Calculated properties

We ran r2SCAN-D4//ωB97X-D3(BJ) on the gas-phase silylation TaH3Cp2 + SiH4 → TaH3(SiH3)Cp + CpH (remark: not checked against measurements) and found that its reaction enthalpy ΔHr (298 K) is 260.8 kJ/mol. We ran PW6B95-D3(BJ)//ωB97X-D3(BJ) on the gas-phase reaction Hf(N(CH3)2)3Cp + Si(NH2)4 → Hf(N(CH3)2)2(NH2)Cp + Si(NH2)3(N(CH3)2) (second reactant: a molecular model of an amino group; surface modeled: silicon nitride) (remark: not checked against measurements) and found that its reaction enthalpy ΔHr (298 K) is 3.8 kJ/mol. When the gas-phase protolysis HfI4 + CH3SH → Hf(CH3S)I3 + HI is calculated with PW6B95-D3(BJ)//ωB97X-D3(BJ) (remark: the same calculation in ωB97M-V missed its lab check on transition metals' reaction enthalpies), the reaction enthalpy ΔHr (298 K) is 45.9 kJ/mol. When the gas-phase insertion pathway from SiCl(CH3)3 + SiHCl to CH3SiHClSiCl(CH3)CH3 is calculated with CCSD(T)//ωB97X-D3(BJ), the reaction enthalpy ΔHr (298 K) is -181.7 kJ/mol. When the gas-phase oxidative addition of NH3 to Cu(acac) giving CuH(acac)(NH2) (acac: acetylacetonate) is calculated with PW6B95-D3(BJ)//ωB97X-D3(BJ) (remark: the same calculation in ωB97M-V missed its lab check on transition metals' reaction enthalpies; a species has a lower, rearranged form; a species is a high-lying triplet, not what would really form), the reaction enthalpy ΔHr (298 K) is 210.8 kJ/mol. When gas-phase ligand exchange between ScHBr2 and SiH4 to form ScH2Br and SiH3Br is calculated with r2SCAN-D4//ωB97X-D3(BJ) (remark: not checked against measurements), the reaction enthalpy ΔHr (298 K) is 151.8 kJ/mol. When the gas-phase formation of Ru(NH2NH)Cl3 and HCl from RuCl4 and N2H4 by protonolysis is calculated with CCSD(T)//ωB97X-D3(BJ) (remark: the same calculation in ωB97M-V missed its lab check on transition metals' reaction enthalpies; a ground state's spin is unsure; a large T1 diagnostic), the reaction enthalpy ΔHr (298 K) is -79.4 kJ/mol. When the gas-phase formation of Si(OCH3)4 and CH4 from Si(CH3)(OCH3)3 and CH3OH by protonolysis is calculated with CCSD(T)//ωB97X-D3(BJ), the reaction enthalpy ΔHr (298 K) is -119.0 kJ/mol. When the gas-phase oxidative addition WCp2 + HF → WHCp2F is calculated with r2SCAN-D4//ωB97X-D3(BJ) (remark: the same calculation in ωB97M-V missed its lab check on transition metals' reaction enthalpies; strong spin-orbit coupling is left out), the reaction enthalpy ΔHr (298 K) is -200.0 kJ/mol. We ran PW6B95-D3(BJ)//ωB97X-D3(BJ) on the gas-phase formation of AlBrCl2 and HCl from AlCl3 and HBr by protonolysis and found that its reaction enthalpy ΔHr (298 K) is 1.0 kJ/mol. When the gas-phase ligand exchange Ti(N(CH3)2)2Cl2 + AlH3 → TiH(N(CH3)2)2Cl + AlH2Cl is calculated with PBE0-D3(BJ)//ωB97X-D3(BJ) (remark: not checked against measurements), the reaction enthalpy ΔHr (298 K) is 31.8 kJ/mol. We ran CCSD(T)//ωB97X-D3(BJ) on the gas-phase abstraction reaction of Ta(CH3)3Cl2 with CF3 to give Ta(CH2)(CH3)2Cl2 and CHF3 (remark: the same calculation in ωB97M-V missed its lab check on transition metals' reaction enthalpies) and found that its reaction enthalpy ΔHr (298 K) is -39.3 kJ/mol. We ran PBE0-D3(BJ)//ωB97X-D3(BJ) on gas-phase ligand exchange between Ni(CH2CHCH2)2 and GeH4 to form NiH(CH2CHCH2) and GeH3CH2CHCH2 (remark: not checked against measurements) and found that its reaction enthalpy ΔHr (298 K) is 153.6 kJ/mol. We ran r2SCAN-D4//ωB97X-D3(BJ) on the gas-phase formation of WO(CH3O)3F and HF from WO(CH3O)2F2 and CH3OH by protonolysis (remark: the same calculation in ωB97M-V missed its lab check on transition metals' reaction enthalpies) and found that its reaction enthalpy ΔHr (298 K) is 21.8 kJ/mol. When the gas-phase ligand exchange ReF6 + BCl3 → ReClF5 + BCl2F is calculated with PBE0-D3(BJ)//ωB97X-D3(BJ) (remark: not checked against measurements; strong spin-orbit coupling is left out), the reaction enthalpy ΔHr (298 K) is -53.1 kJ/mol. We ran PBE0-D3(BJ)//ωB97X-D3(BJ) on the gas-phase ligand exchange Ir(hfac)(CO)2 + BH3 → IrH(CO)2 + BH2OC(CF3)(CHC(CF3)(O)) (hfac: hexafluoroacetylacetonate) (remark: not checked against measurements) and found that its reaction enthalpy ΔHr (298 K) is 23.6 kJ/mol. When the gas-phase ligand exchange Hf(N(CH3)2)3Cp + Al(CH3)3 → Hf(N(CH3)2)2(CH3)Cp + Al(N(CH3)2)(CH3)2 is calculated with PBE0-D3(BJ)//ωB97X-D3(BJ) (remark: not checked against measurements), the reaction enthalpy ΔHr (298 K) is 1.5 kJ/mol. We ran PBE0-D3(BJ)//ωB97X-D3(BJ) on gas-phase ligand exchange between SiH2Br2 and AlH3 to form SiH3Br and AlH2Br (remark: not checked against measurements) and found that its reaction enthalpy ΔHr (298 K) is -73.8 kJ/mol. We ran r2SCAN-D4//ωB97X-D3(BJ) on the gas-phase protolysis In(OH)2F + H2O → In(OH)3 + HF and found that its reaction enthalpy ΔHr (298 K) is 33.7 kJ/mol. We ran PBE0-D3(BJ)//ωB97X-D3(BJ) on the gas-phase abstraction Ti(N(CH3)2)2Cl2 + CH3 → Ti(CH3NCH2)(N(CH3)2)Cl2 + CH4 (remark: the same calculation in ωB97M-V missed its lab check on transition metals' reaction enthalpies) and found that its reaction enthalpy ΔHr (298 K) is -102.0 kJ/mol. When the gas-phase protolysis Al(NH2)Cl2 + NH3 → Al(NH2)2Cl + HCl is calculated with CCSD(T)//ωB97X-D3(BJ), the reaction enthalpy ΔHr (298 K) is 64.4 kJ/mol. We ran PBE0-D3(BJ)//ωB97X-D3(BJ) on the gas-phase reaction Ru(cyclo[CHCHCHCHN])(EtCp) + Si(NH2)4 → Ru(cyclo[CHCHCHCHN])(NHSi(NH2)3) + EtCpH (second reactant: a molecular model of an amino group; surface modeled: silicon nitride; EtCpH: 1-ethylcyclopentadiene) (remark: not checked against measurements; the new group bends back onto the metal, which a surface may not allow) and found that its reaction enthalpy ΔHr (298 K) is 196.1 kJ/mol. We ran PBE0-D3(BJ)//ωB97X-D3(BJ) on the gas-phase oxidative addition Ru(C2H5)Cp(CO) + PH3 → RuH(C2H5)(PH2)Cp(CO) (remark: the same calculation in ωB97M-V missed its lab check on transition metals' reaction enthalpies) and found that its reaction enthalpy ΔHr (298 K) is -42.2 kJ/mol. When the gas-phase ligand exchange WOF4 + Al(N(CH3)2)3 → WO(N(CH3)2)F3 + Al(N(CH3)2)2F is calculated with r2SCAN-D4//ωB97X-D3(BJ) (remark: not checked against measurements), the reaction enthalpy ΔHr (298 K) is -76.2 kJ/mol. We ran PBE0-D3(BJ)//ωB97X-D3(BJ) on gas-phase ligand exchange between WH(O)Cl3 and SiH4 to form WH2(O)Cl2 and SiH3Cl (remark: not checked against measurements) and found that its reaction enthalpy ΔHr (298 K) is -13.4 kJ/mol. We ran PBE0-D3(BJ)//ωB97X-D3(BJ) on gas-phase ligand exchange between SiH2(OCH3)2 and BH3 to form SiH3OCH3 and BH2OCH3 (remark: not checked against measurements) and found that its reaction enthalpy ΔHr (298 K) is -48.0 kJ/mol. When the gas-phase reaction CH2CCHNH2 → CHCCHNH2 + H is calculated with PBE0-D3(BJ) (remark: not checked against measurements), the heat of reaction, ΔH, at 298 K is 347.0 kJ/mol and the reaction entropy at 298 K and 1 bar is 122 J/(mol K). We ran PBE0-D3(BJ)//ωB97X-D3(BJ) on the gas-phase formation of In(OOH)Cl2 and HCl from InCl3 and H2O2 by protonolysis and found that its reaction enthalpy ΔHr (298 K) is 87.2 kJ/mol. When the gas-phase ligand exchange HfH3Cl + AlH3 → HfH4 + AlH2Cl is calculated with ωB97M-V//ωB97X-D3(BJ) (remark: not checked against measurements), the reaction enthalpy ΔHr (298 K) is 59.3 kJ/mol, the free enthalpy of reaction ΔrG at 100 °C and 1 bar is 59.9 kJ/mol, the free enthalpy of reaction ΔrG at 200 °C and 1 bar is 60.1 kJ/mol, the free enthalpy of reaction ΔrG at 300 °C and 1 bar is 60.2 kJ/mol and the free enthalpy of reaction ΔrG at 400 °C and 1 bar is 60.4 kJ/mol. We ran ωB97M-V//ωB97X-D3(BJ) on the gas-phase protolysis MoF6 + CH3C(O)OH → Mo(CH3C(O)O)F5 + HF (remark: this method missed its lab check on transition metals' reaction enthalpies) and found that its reaction enthalpy ΔHr (298 K) is 32.7 kJ/mol, its free enthalpy of reaction ΔrG at 100 °C and 1 bar is 33.8 kJ/mol, its free enthalpy of reaction ΔrG at 200 °C and 1 bar is 34.3 kJ/mol, its free enthalpy of reaction ΔrG at 300 °C and 1 bar is 34.7 kJ/mol and its free enthalpy of reaction ΔrG at 400 °C and 1 bar is 35.0 kJ/mol. When the gas-phase formation of MoCl4F2 and HF from MoCl3F3 and HCl by protonolysis is calculated with ωB97M-V//ωB97X-D3(BJ) (remark: this method missed its lab check on transition metals' reaction enthalpies), the reaction enthalpy ΔHr (298 K) is 26.2 kJ/mol, the free enthalpy of reaction ΔrG at 100 °C and 1 bar is 31.5 kJ/mol, the free enthalpy of reaction ΔrG at 200 °C and 1 bar is 33.1 kJ/mol, the free enthalpy of reaction ΔrG at 300 °C and 1 bar is 34.6 kJ/mol and the free enthalpy of reaction ΔrG at 400 °C and 1 bar is 36.2 kJ/mol. We ran PBE0-D3(BJ)//ωB97X-D3(BJ) on the abstraction reaction In(CH3)3 + Br → In(CH2)(CH3)2 + HBr in the gas phase and found that its reaction enthalpy ΔHr (298 K) is 49.6 kJ/mol.